Computed values

Within harmonic transition-state theory on optB88-vdW//rev-vdW-DF2, CHCCHCCH(ads) → CHCCH(ads) + CHC(ads) on Mo(321) (remark: the same calculation in rev-vdW-DF2 missed its lab check on barriers) is found to have a log10 of the forward rate constant in s⁻¹ (200 °C) of 4.2, a log10 of the forward rate constant in s⁻¹ (300 °C) of 5.8, a log10 of the forward rate constant in s⁻¹ (400 °C) of 7.0 and a log10 of the backward rate constant in s⁻¹ (300 °C, per site at unit coverages) of 0.3.
B on Si's site next to C on O's site in alpha-quartz SiO2 (space group P3221) (charge 0, spin 1/2, about C1 symmetry, nucleus: C with 1 O at 1.38 Å, 1 B at 1.55 Å and 1 Si at 1.85 Å, part of the defect and with the most spin) was studied in r2SCAN on HSE06 geometries (remark: in a test radical the isotropic part was over 25% off the all-electron value), where its isotropic ¹³C hyperfine coupling a equals 133 MHz and its axial ¹³C hyperfine coupling b (A∥ = a + 2b) equals 75.2 MHz.
Within DFT-r2SCAN, a recoiling N atom in Si3N4 (β-Si3N4 structure, off the threefold axes, bonded to 3 Si, 182-atom cell at 0 K, kicked along [-0.17 0.03 0.14 1], 56° from pointing at a bonded neighbour, on a line that passes 1.4 Å from the Si atom 1.0 Å ahead, one trajectory after a recoil of 20.6 eV) (remark: not checked against measurements) is found to have a potential energy over the perfect crystal's (at the trajectory's highest frame) of 16.46 eV.
Within RPBE-D3(0) on r2SCAN+rVV10 geometries, the complex of one HCl molecule with a free-standing hexagonal BN monolayer whose pore (one missing six-atom ring) is lined by 6 H atoms, one per rim atom (remark: r2SCAN+rVV10 missed its lab check on the few such cases measured) is found to have an adsorption energy (in its physisorption well, negative if bound) of -0.279 eV.
The etch step F2(g) → 2 F (together on a further Si), with the surface's Ge-Si and Si-F parted (the first reaction of F2 near the Ge-Si back bond of (*Si)GeF3; once the site has reacted with 2 F2) on Si0.5Ge0.5(100)-(2×1), with one F on each dimer atom (initial bond lengths at one Si site: Si–Si 2.35, 2.37, 2.37 Å, Si–Ge 2.38 Å, cell area 1.22 nm²) was studied in r2SCAN+rVV10 (remark: this method missed its lab check on barriers; another bond may react more easily; no saddle was found; one random arrangement of the alloy), where its activation barrier (from the start of the path) equals 0.00 eV.
Within r2SCAN + defect scattering theory, a Mg-on-Al substitution (Mg_Al) in RuAl (space group Pm-3m) (remark: not checked against measurements) is found to have a residual resistivity in the dilute limit of 0.381 μΩ cm per at.%.
Within DD-PBE0 on r2SCAN geometries, an interstitial Ru atom in organosilicate glass (SiCOH) with one methyl per three Si atoms (average of the lowest-energy sites of the cells) (remark: not checked against measurements; the glass is a bond-switching model; this method may prefer other sites) is found to have a transition level above valence band (+2/+1) of 3.32 eV, a transition level above valence band (+1/0) of 6.17 eV and a transition level above valence band (0/-1) of 7.49 eV.
Within PBE0-D3(BJ)/SMD//B3LYP-D4 with 12 explicit outer waters, the aqueous half-reaction [Sn(OH)4(H2O)2] + 2 H⁺ + 2 e⁻ ⇌ [Sn(OH)2(H2O)] + 3 H2O (remark: the method's mean absolute error on like measurements is 0.19 V) is found to have a standard reduction potential vs SHE of 0.19 V.
the aqueous species B(O2)(OH)3²⁻ (tetrahedral, singlet, ligand bound by 1 O; ligand, in any protonation state: peroxide) was studied in ωB97M-V/SMD//B3LYP-D4 with no outer waters, where its Wiberg bond order from B to the ligand's O equals 0.73, its lowest Wiberg bond order from B to hydroxide equals 0.75 and its highest Wiberg bond order from B to hydroxide equals 0.79.
free-standing monolayer WSe2 (2H) under 2% biaxial compression was studied in rev-vdW-DF2 (remark: such values missed their lab check), where its valence band maximum relative to the vacuum level equals -5.24 eV.
O vacancy with 2 added H atoms near the amorphous Al2O3/amorphous InGa3Zn2O8 interface (distance from interface 1 into the amorphous InGa3Zn2O8: 0.3 Å) was studied in HISS (remark: one site in one model; the passivant doesn't stay bonded at the defect; a nearby site is lower; a lower state of another sort isn't counted; includes a wider rearrangement of the stack; an unsure charge correction; its depth differs with its charge; the same calculation in HSE06 missed its lab check), where its transition level above valence band of amorphous InGa3Zn2O8 (+4/+2) equals 2.76 eV.
Ti at the Σ5 (310)[001] symmetric tilt grain boundary of Cu (fcc) (substitutional at Cu site, 2.47 solute atoms/nm²) was studied in r2SCAN + Landauer transport (remark: this method missed its lab check on pure metals' clean boundaries; may not be converged), where its specific resistance added to the clean boundary's equals 0.312 fΩ m², its specific resistance equals 0.464 fΩ m², its mean electron reflection probability equals 34.7 % and its Landauer conductance per area equals 0.7477 ×10¹⁵ S/m².
amorphous indium antimony oxide with In:Sb = 5:1 was studied in DFT-r2SCAN (remark: a learned potential made the glass; not checked against measurements), where its share of O atoms with coordination number 2 equals 2 %, its share of O atoms with coordination number 3 equals 58 %, its share of O atoms with coordination number 4 equals 39 % and its share of O atoms with coordination number 5 equals 0 %.
The reaction O-[C3H9Si]* + MoO2Cl2 → O-MoOCl2(O[C3H9Si])* at a full inhibitor layer of (dimethylamino)trimethylsilane (bound by SiMe3(NMe2) + H* → SiC3H9* + C2H7N; 3.4 per nm²) on OH-terminated amorphous TiO2 (4.1 OH nm⁻²) (in-plane cell area 1.46 nm²) was studied in r2SCAN+rVV10 (remark: not checked against measurements; one patch of a glass that a learned potential made), where its transition-state energy (relative to the separated reactants) equals 0.72 eV, its activation barrier (from the adsorbed state) equals 1.19 eV and its reaction energy (from the separated reactants to the adsorbed products) equals -0.63 eV.
A surface O atom (bonded to H, Ga and In; 0.1 Å below the adsorbate-free surface's top heavy atom) beside reacted hexafluoroacetylacetone (enol) (split into C5HF6O2 (on In and Zn) and H (on O)) on bare a-InGaZnO4 (adsorbed at a surface density of 0.86 × 10¹⁴ per cm²) was studied in r2SCAN+rVV10 (remark: one small patch, and a learned potential made the glass; other products may be lower), where its bond length O-H equals 0.97 Å, its bond length O-Ga equals 1.88 Å and its bond length O-In equals 2.13 Å.
Within DD-PBE0, one added water molecule (whole or as two hydroxyls) in amorphous In-Zn oxide (In:Zn = 5:1) (at a site beside a void where it rests at charge 0 as two hydroxyls, with O bonded to In at 2.23 Å, In at 2.32 Å, In at 2.50 Å, and O bonded to In at 2.14 Å, In at 2.31 Å, In at 2.41 Å) (remark: a learned potential made the glass; not checked against measurements, and a related check on crystals missed; one site in one model) is found to have an energy as two hydroxyls less that as the whole molecule of -0.35 eV.
Within ωB97M-V//ωB97X-D3(BJ), gaseous CClBr2I (name: dibromochloroiodomethane) (remark: not checked against measurements; the ion is at best metastable) is found to have an adiabatic ionization energy (the cation is rearranged) of 9.54 eV.
Within HSE06 on r2SCAN+rVV10 geometries, Y-substituted wurtzite Al0.67Sc0.33N (16.7% cation-site substitution) ((0001) film, -2% biaxial strain, one Al24Sc16Y8N48 SQS) (remark: this method missed its lab check) is found to have a calculated band gap (counting any defect levels) of 4.1 eV.
Within DFT-r2SCAN, a Zn atom (bonded to 4 O; 2.03 Å from the defect) at an O vacancy (charge +2; the missing O was bonded to 2 In, 1 Ga and 1 Zn; nearest metals In at 1.9 Å, Zn at 2.0 Å, Ga at 2.4 Å, In at 2.6 Å and Zn at 3.2 Å) in amorphous In-Ga-Zn-O (In:Ga:Zn = 1:1:4) (remark: such values missed their lab check; a learned potential made the glass) is found to have a quadrupole coupling C_Q of ⁶⁷Zn of 36.5 MHz and a field-gradient asymmetry η of 0.57.
Within DFT-r2SCAN, N in an interstitial position (N_i) in bixbyite In2O3 (space group Ia-3) (charge 0, C1 symmetry, local vibrational mode: the 3rd highest of 3, in a phonon gap) is found to have a share of the mode's kinetic energy (on the defect's N) of 0.42, a share of the mode's kinetic energy (on a nearby O, the higher in share of 2 such) of 0.12, a share of the mode's kinetic energy (on a nearby O, the lower in share of 2 such) of 0.08, a share of the mode's kinetic energy (on an In 2.16 Å from the defect's N) of 0.05, a share of the mode's kinetic energy (on an In 2.13 Å from the defect's N) of 0.03 and an angle of the motion from a ⟨111⟩ direction (for the defect's N) of 13 degrees.
the O-site N dopant in amorphous InGaZnO (In/Ga/Zn = 2/1/2) (O site with Zn–O = 1.97 Å and In–O = 2.04, 2.09 Å before defect formation, EF = E_CBM, chemical potentials from ½N2 and ½O2) was studied in DD-PBE0 (remark: a learned potential made the glass; not checked against measurements, and a related check on crystals missed; a single hole may be bound too weakly; one site in one model), where its formation energy (charge 0) equals 4.61 eV.
Within DFT-HSE06, a Ru-on-Zr substitution (Ru_Zr) in monoclinic ZrO2 (space group P21/c) (most stable configuration of each charge state) (remark: the supercell may bias an open shell's anisotropy; not checked against measurements) is found to have a change in formation energy at a hydrostatic volume change of -1.5% (charge -1, Fermi level at the valence band top) of -6 meV, a change in formation energy at a hydrostatic volume change of +1.5% (charge -1, Fermi level at the valence band top) of 31 meV, a change in formation energy at -2% biaxial strain in the (001) plane (charge -1, Fermi level at the valence band top) of -24 meV, a change in formation energy at +2% biaxial strain in the (001) plane (charge -1, Fermi level at the valence band top) of 48 meV, a change in formation energy at -1% strain under uniaxial stress along [100] (charge -1, Fermi level at the valence band top) of 38 meV and a change in formation energy at +1% strain under uniaxial stress along [100] (charge -1, Fermi level at the valence band top) of -34 meV.
rocksalt MgO with 4 Mg replaced by Be in a supercell of 16 formula units (+2% biaxially strained (111) film, modeled by one quasi-random P1 supercell) was studied in r2SCAN+rVV10 (remark: not checked against measurements; for one orientation of the dopants), where its strain energy relative to the stress-free cell equals 14.7 meV per formula unit and its mean in-plane stress (positive if tensile) equals 6.3 GPa.
C on Si's site near the interface of nitrided SiO2 on 4H-SiC(11-20) (4H-SiC side of interface 2, depth 3.7 Å, site with 4 C neighbors) was studied in DFT-HSE06 (remark: one site in one model; one charge is only metastable; this method missed its lab check), where its transition level above valence band of amorphous SiO2 (0/-1) equals 5.91 eV, its transition level below conduction band of amorphous SiO2 (0/-1) equals 1.56 eV, its transition level above valence band of 4H-SiC (-1/-2) equals 3.38 eV, its transition level below conduction band of 4H-SiC (-1/-2) equals -0.24 eV, its transition level above valence band of amorphous SiO2 (-1/-2) equals 5.97 eV and its transition level below conduction band of amorphous SiO2 (-1/-2) equals 1.50 eV.